Calculations on a Ga atom (bonded to 4 O; 3.79 Å from the defect) at interstitial H (charge -1; as H on metal; nearest metals In at 1.8 Å, In at 3.0 Å, Ga at 3.1 Å, Ga at 3.2 Å and Ga at 3.2 Å) in a-InGaZnO (In:Ga:Zn = 1:4:1) with DFT (r2SCAN) (remark: not checked against measurements; a learned potential made the glass; usually not the lowest form at this charge; includes a lasting rearrangement of the glass; without the cell's charged background, about 0.2 eV higher per unit of positive charge; with the core hole its sign may differ) yield a Ga 1s BE shift (initial state only) vs. mean Ga BE of the defect-free film of 0.19 eV and an initial-state Ga 1s core-level binding energy shift relative to the same atom in the defect-free structure of -0.03 eV.
With DFT (r2SCAN), we obtain for a Ga atom (bonded to 5 O; 3.21 Å from the defect) at an O vacancy (charge 0; the missing O was bonded to 2 Ga and 1 Zn; nearest metals Zn at 1.6 Å, Ga at 1.7 Å, Ga at 1.7 Å, Ga at 3.2 Å and Ga at 3.7 Å) in Ga-Zn-O in the amorphous phase (Ga:Zn at. ratio 5:1) (remark: not checked against measurements; a learned potential made the glass; with the core hole its sign may differ) a Ga 1s BE shift (initial state only) vs. mean Ga BE of the defect-free film of 0.26 eV and an initial-state Ga 1s core-level binding energy shift relative to the same atom in the defect-free structure of -0.03 eV.
Calculations on a Ga atom (bonded to 5 O and 1 H; to 5 O without the defect; 1.95 Å from the defect) at interstitial H (charge -1; as H on metal; nearest metals Ga at 1.6 Å, Ga at 2.0 Å, Ga at 2.9 Å, Ga at 3.0 Å and In at 3.1 Å) in In-Ga-O in the amorphous phase (In:Ga at. ratio 1:2) with DFT (r2SCAN) (remark: not checked against measurements; a learned potential made the glass; usually not the lowest form at this charge; without the cell's charged background, about 0.2 eV higher per unit of positive charge; with the core hole its sign may differ) yield a Ga 1s BE shift (initial state only) vs. mean Ga BE of the defect-free film of 0.15 eV and an initial-state Ga 1s core-level binding energy shift relative to the same atom in the defect-free structure of -0.11 eV.
Calculations on a Ga atom (with a share of the trapped electrons; neighbours O at 1.87, 1.94 and 1.95 Å; nearest metal Zn at 2.33 Å; 5.92 Å from the defect) at interstitial H (charge -1; as a hydroxyl; nearest metals Zn at 2.3 Å, Ga at 2.4 Å, Zn at 2.9 Å, Ga at 2.9 Å and Ga at 3.1 Å) in amorphous Ga-Zn oxide (Ga:Zn = 2:1) with DFT (r2SCAN) (remark: not checked against measurements; a learned potential made the glass; metals trap two of the electrons; includes a lasting rearrangement of the glass; without the cell's charged background, about 0.2 eV higher per unit of positive charge; with the core hole its sign may differ) yield a Ga 1s BE shift (initial state only) vs. mean Ga BE of the defect-free film of -0.53 eV and an initial-state Ga 1s core-level binding energy shift relative to the same atom in the defect-free structure of -0.76 eV.
With DFT (r2SCAN), we obtain for a Ga atom (bonded to 3 O and 1 H; to 4 O without the defect; 1.79 Å from the defect) at an O vacancy holding two H (charge +2; as one H on metal and a hydroxyl; the missing O was bonded to 1 In and 2 Ga; nearest metals Ga at 1.8 Å, Ga at 1.9 Å, In at 2.5 Å, Ga at 3.2 Å and Ga at 3.6 Å) in In-Ga-O in the amorphous phase (In:Ga at. ratio 1:5) (remark: not checked against measurements; a learned potential made the glass; without the cell's charged background, about 0.2 eV higher per unit of positive charge; with the core hole its sign may differ) a Ga 1s BE shift (initial state only) vs. mean Ga BE of the defect-free film of 0.54 eV and an initial-state Ga 1s core-level binding energy shift relative to the same atom in the defect-free structure of 1.03 eV.
Calculations on a Ga atom (bonded to 5 O; 3.73 Å from the defect) at an O vacancy with one H 3.9 Å away (charge -1; as H on metal; the missing O was bonded to 1 In and 2 Ga; the metals nearest to the vacant site are In at 1.4 Å, Ga at 1.7 Å, Zn at 2.2 Å, Ga at 2.8 Å and Zn at 3.6 Å) in amorphous In-Ga-Zn oxide (In:Ga:Zn = 1:2:1) with DFT (r2SCAN) (remark: not checked against measurements; a learned potential made the glass; metals trap two of the electrons, and in HSE06 such forms are almost never as stable as charge +1; without the cell's charged background, about 0.2 eV higher per unit of positive charge; with the core hole its sign may differ) yield a Ga 1s BE shift (initial state only) vs. mean Ga BE of the defect-free film of 0.02 eV and an initial-state Ga 1s core-level binding energy shift relative to the same atom in the defect-free structure of 0.17 eV.
With DFT (r2SCAN), we obtain for a Ga atom (bonded to 5 O; 3.52 Å from the defect) at an O vacancy with one H 3.0 Å away (charge -1; as H on metal; the missing O was bonded to 3 Ga; the metals nearest to the vacant site are Ga at 1.0 Å, Ga at 1.8 Å, Ga at 2.5 Å, Ga at 3.0 Å and Ga at 3.2 Å) in amorphous Ga2O3 (remark: not checked against measurements; a learned potential made the glass; metals trap two of the electrons; includes a lasting rearrangement of the glass; without the cell's charged background, about 0.2 eV higher per unit of positive charge; with the core hole its sign may differ) a Ga 1s BE shift (initial state only) vs. mean Ga BE of the defect-free film of -0.26 eV and an initial-state Ga 1s core-level binding energy shift relative to the same atom in the defect-free structure of -0.28 eV.
Calculations on a Ga atom (bonded to 4 O; 3.67 Å from the defect) at an O vacancy holding two H (charge 0; as two H on metals; the missing O was bonded to 2 Ga and 1 Zn; nearest metals Ga at 1.7 Å, Ga at 2.9 Å, Ga at 3.1 Å, Zn at 3.6 Å and Ga at 3.7 Å) in Ga-Zn-O in the amorphous phase (Ga:Zn at. ratio 1:1) with DFT (r2SCAN) (remark: not checked against measurements; a learned potential made the glass; includes a lasting rearrangement of the glass; with the core hole its sign may differ) yield a Ga 1s BE shift (initial state only) vs. mean Ga BE of the defect-free film of -0.12 eV and an initial-state Ga 1s core-level binding energy shift relative to the same atom in the defect-free structure of 0.12 eV.